Simulation summary

With HSE06 hybrid DFT, we obtain for HfV₂O₇ (P2₁/c) a calculated band-gap energy of 4.1 eV.
Calculations on Na₃Si₂B₆ (P3̄m1) with r²SCAN+rVV10 yield a volume per atom of 13 Å³ per atom.
With r2SCAN meta-GGA, we obtain for Hf2ReRh (Fm-3m) a bulk modulus B_0 of 209 GPa.
Calculations on Nd₁₄O₂₀Se (P3̄) with r²SCAN+U yield a bulk modulus B_0 of 125 GPa.